Simulation summary

Calculations on an O atom (of a hydroxyl; neighbours In at 2.15 Å (which has 5 O), Zn at 2.30 Å (5 O), In at 2.42 Å (5 O); H at 0.974 Å; 0.97 Å from the defect) at interstitial H (charge +1; as a hydroxyl; nearest metals Zn at 2.6 Å, In at 2.6 Å, In at 2.7 Å, Zn at 2.9 Å and Ga at 3.2 Å) in melt-quenched amorphous InGaZnO4 (quench rate 270 K/ps) with r²SCAN (remark: not checked against measurements; a learned potential made the glass; includes a lasting rearrangement of the glass; without the cell's charged background, about 0.2 eV higher per unit of positive charge; with the core hole its sign may differ) yield an initial-state O 1s binding-energy shift (relative to its element's mean in the defect-free film) of 0.56 eV and an initial-state O 1s binding-energy shift (relative to the same atom without the defect) of 0.75 eV.